DFT results

[r2SCAN] Zr4CuAl2 (I4mm): imaginary dielectric function ε_2 (interband only) at 0.5 eV = 83, imaginary dielectric function ε_2 (interband only) at 0.75 eV = 64, imaginary dielectric function ε_2 (interband only) at 1 eV = 47, imaginary dielectric function ε_2 (interband only) at 1.25 eV = 39, imaginary dielectric function ε_2 (interband only) at 1.5 eV = 26, imaginary dielectric function ε_2 (interband only) at 2 eV = 17
[r2SCAN] cubic MnCoRuZn (No. 216): imaginary dielectric function ε_2 (interband only) at 0.5 eV = 75, imaginary dielectric function ε_2 (interband only) at 0.75 eV = 53, imaginary dielectric function ε_2 (interband only) at 1 eV = 48, imaginary dielectric function ε_2 (interband only) at 1.25 eV = 39, imaginary dielectric function ε_2 (interband only) at 1.5 eV = 33, imaginary dielectric function ε_2 (interband only) at 2 eV = 31
[r2SCAN] tetragonal ScFePd₆ (No. 123): imaginary dielectric function ε_2 (interband only) at 0.5 eV = 44, imaginary dielectric function ε_2 (interband only) at 0.75 eV = 39, imaginary dielectric function ε_2 (interband only) at 1 eV = 39, imaginary dielectric function ε_2 (interband only) at 1.25 eV = 37, imaginary dielectric function ε_2 (interband only) at 1.5 eV = 33, imaginary dielectric function ε_2 (interband only) at 2 eV = 21
[r2SCAN] monoclinic Ag₂Zn (No. 15): imaginary dielectric function ε_2 (interband only) at 3 eV = 3.5, imaginary dielectric function ε_2 (interband only) at 5 eV = 3.7
[r2SCAN] LaNi2BiAs (P4/nmm): imaginary dielectric function ε_2 (interband only) at 0.5 eV = 55, imaginary dielectric function ε_2 (interband only) at 0.75 eV = 48, imaginary dielectric function ε_2 (interband only) at 1 eV = 30, imaginary dielectric function ε_2 (interband only) at 1.25 eV = 18, imaginary dielectric function ε_2 (interband only) at 1.5 eV = 17, imaginary dielectric function ε_2 (interband only) at 2 eV = 16
[r2SCAN] monoclinic BaMg₃Zn₂ (No. 12): imaginary dielectric function ε_2 (interband only) at 3 eV = 7.4, imaginary dielectric function ε_2 (interband only) at 5 eV = 2.3
[r2SCAN] tetragonal Ba₂Zn₃In₄Ga (No. 115): imaginary dielectric function ε_2 (interband only) at 0.5 eV = 56, imaginary dielectric function ε_2 (interband only) at 0.75 eV = 28, imaginary dielectric function ε_2 (interband only) at 1 eV = 17, imaginary dielectric function ε_2 (interband only) at 1.25 eV = 16, imaginary dielectric function ε_2 (interband only) at 1.5 eV = 24, imaginary dielectric function ε_2 (interband only) at 2 eV = 17
[r2SCAN] rhombohedral Ni₄Ga₃ (No. 148): imaginary dielectric function ε_2 (interband only) at 0.5 eV = 70, imaginary dielectric function ε_2 (interband only) at 0.75 eV = 28, imaginary dielectric function ε_2 (interband only) at 1 eV = 19, imaginary dielectric function ε_2 (interband only) at 1.25 eV = 15, imaginary dielectric function ε_2 (interband only) at 1.5 eV = 12, imaginary dielectric function ε_2 (interband only) at 2 eV = 10
[r2SCAN] monoclinic La₂Rh₂Sn₃ (No. 12): imaginary dielectric function ε_2 (interband only) at 3 eV = 12, imaginary dielectric function ε_2 (interband only) at 5 eV = 9.7
[r2SCAN] trigonal Ba₂₁Al₄₀ (No. 157): imaginary dielectric function ε_2 (interband only) at 0.5 eV = 55, imaginary dielectric function ε_2 (interband only) at 0.75 eV = 50, imaginary dielectric function ε_2 (interband only) at 1 eV = 40, imaginary dielectric function ε_2 (interband only) at 1.25 eV = 30, imaginary dielectric function ε_2 (interband only) at 1.5 eV = 25, imaginary dielectric function ε_2 (interband only) at 2 eV = 21
[r2SCAN] VCuSb (P4/nmm): imaginary dielectric function ε_2 (interband only) at 3 eV = 18, imaginary dielectric function ε_2 (interband only) at 5 eV = 13
[r2SCAN] monoclinic ZrCu₄Al₂ (No. 11): imaginary dielectric function ε_2 (interband only) at 3 eV = 15, imaginary dielectric function ε_2 (interband only) at 5 eV = 8.8
[r2SCAN] tetragonal MgCuAu₆ (No. 123): imaginary dielectric function ε_2 (interband only) at 3 eV = 10, imaginary dielectric function ε_2 (interband only) at 5 eV = 4.6
[r2SCAN] hexagonal CaPt₃In₂ (No. 191): imaginary dielectric function ε_2 (interband only) at 0.5 eV = 19, imaginary dielectric function ε_2 (interband only) at 0.75 eV = 39, imaginary dielectric function ε_2 (interband only) at 1 eV = 45, imaginary dielectric function ε_2 (interband only) at 1.25 eV = 24, imaginary dielectric function ε_2 (interband only) at 1.5 eV = 19, imaginary dielectric function ε_2 (interband only) at 2 eV = 14
[r2SCAN] Mg5InSn6 (Immm): imaginary dielectric function ε_2 (interband only) at 3 eV = 13, imaginary dielectric function ε_2 (interband only) at 5 eV = 2.1
[r2SCAN] tetragonal HfRh₄Zn₂Sn (No. 123): imaginary dielectric function ε_2 (interband only) at 0.5 eV = 43, imaginary dielectric function ε_2 (interband only) at 0.75 eV = 34, imaginary dielectric function ε_2 (interband only) at 1 eV = 23, imaginary dielectric function ε_2 (interband only) at 1.25 eV = 23, imaginary dielectric function ε_2 (interband only) at 1.5 eV = 22, imaginary dielectric function ε_2 (interband only) at 2 eV = 23
[r2SCAN] orthorhombic YCu₅Al₇ (No. 44): imaginary dielectric function ε_2 (interband only) at 0.5 eV = 75, imaginary dielectric function ε_2 (interband only) at 0.75 eV = 45, imaginary dielectric function ε_2 (interband only) at 1 eV = 32, imaginary dielectric function ε_2 (interband only) at 1.25 eV = 29, imaginary dielectric function ε_2 (interband only) at 1.5 eV = 30, imaginary dielectric function ε_2 (interband only) at 2 eV = 34
[r2SCAN] cubic MgWRu₂ (No. 225): imaginary dielectric function ε_2 (interband only) at 3 eV = 41, imaginary dielectric function ε_2 (interband only) at 5 eV = 10
[r2SCAN] rhombohedral Sc₄RhCu₂In (No. 166): imaginary dielectric function ε_2 (interband only) at 0.5 eV = 58, imaginary dielectric function ε_2 (interband only) at 0.75 eV = 48, imaginary dielectric function ε_2 (interband only) at 1 eV = 26, imaginary dielectric function ε_2 (interband only) at 1.25 eV = 17, imaginary dielectric function ε_2 (interband only) at 1.5 eV = 13, imaginary dielectric function ε_2 (interband only) at 2 eV = 11
[r2SCAN] Nb4GaB2P (P-6m2): imaginary dielectric function ε_2 (interband only) at 0.5 eV = 51, imaginary dielectric function ε_2 (interband only) at 0.75 eV = 41, imaginary dielectric function ε_2 (interband only) at 1 eV = 30, imaginary dielectric function ε_2 (interband only) at 1.25 eV = 28, imaginary dielectric function ε_2 (interband only) at 1.5 eV = 24, imaginary dielectric function ε_2 (interband only) at 2 eV = 20
[r2SCAN] rhombohedral AgSeS (No. 160): imaginary dielectric function ε_2 (interband only) at 0.5 eV = 12, imaginary dielectric function ε_2 (interband only) at 0.75 eV = 5.7, imaginary dielectric function ε_2 (interband only) at 1 eV = 2.1, imaginary dielectric function ε_2 (interband only) at 1.25 eV = 3.9, imaginary dielectric function ε_2 (interband only) at 1.5 eV = 5.3, imaginary dielectric function ε_2 (interband only) at 2 eV = 3.2
[r2SCAN] tetragonal ScZrCoRu (No. 99): imaginary dielectric function ε_2 (interband only) at 0.5 eV = 22, imaginary dielectric function ε_2 (interband only) at 0.75 eV = 26, imaginary dielectric function ε_2 (interband only) at 1 eV = 24, imaginary dielectric function ε_2 (interband only) at 1.25 eV = 25, imaginary dielectric function ε_2 (interband only) at 1.5 eV = 24, imaginary dielectric function ε_2 (interband only) at 2 eV = 18
[r2SCAN] orthorhombic Sr₂AuO₃ (No. 71): imaginary dielectric function ε_2 (interband only) at 3 eV = 0.90, imaginary dielectric function ε_2 (interband only) at 5 eV = 5.2
[r2SCAN+rVV10] rhombohedral AuSnGeAs (No. 160): imaginary dielectric function ε_2 (interband only) at 3 eV = 12, imaginary dielectric function ε_2 (interband only) at 5 eV = 7.4
[r2SCAN] cubic HfNbAl₄ (No. 216): imaginary dielectric function ε_2 (interband only) at 3 eV = 19, imaginary dielectric function ε_2 (interband only) at 5 eV = 14
[r2SCAN] monoclinic Sr₄Au₅Zn₂ (No. 10): imaginary dielectric function ε_2 (interband only) at 0.5 eV = 65, imaginary dielectric function ε_2 (interband only) at 0.75 eV = 40, imaginary dielectric function ε_2 (interband only) at 1 eV = 29, imaginary dielectric function ε_2 (interband only) at 1.25 eV = 22, imaginary dielectric function ε_2 (interband only) at 1.5 eV = 15, imaginary dielectric function ε_2 (interband only) at 2 eV = 9.6
[r2SCAN] tetragonal La₂Rh₅InSi₂ (No. 127): imaginary dielectric function ε_2 (interband only) at 0.5 eV = 48, imaginary dielectric function ε_2 (interband only) at 0.75 eV = 30, imaginary dielectric function ε_2 (interband only) at 1 eV = 25, imaginary dielectric function ε_2 (interband only) at 1.25 eV = 21, imaginary dielectric function ε_2 (interband only) at 1.5 eV = 20, imaginary dielectric function ε_2 (interband only) at 2 eV = 18
[r2SCAN] tetragonal Hf₅TaSi₄ (No. 83): imaginary dielectric function ε_2 (interband only) at 3 eV = 14, imaginary dielectric function ε_2 (interband only) at 5 eV = 12
[r2SCAN] orthorhombic La₄Pt₃Ga (No. 25): imaginary dielectric function ε_2 (interband only) at 3 eV = 11, imaginary dielectric function ε_2 (interband only) at 5 eV = 8.5
[r2SCAN] tetragonal Pd₁₂Zn₃As (No. 123): imaginary dielectric function ε_2 (interband only) at 3 eV = 12, imaginary dielectric function ε_2 (interband only) at 5 eV = 5.8
[r2SCAN] hexagonal CaHgPb (No. 194): imaginary dielectric function ε_2 (interband only) at 3 eV = 11, imaginary dielectric function ε_2 (interband only) at 5 eV = 4.3
[r2SCAN] Hf2BiAs (R3m): imaginary dielectric function ε_2 (interband only) at 3 eV = 15, imaginary dielectric function ε_2 (interband only) at 5 eV = 11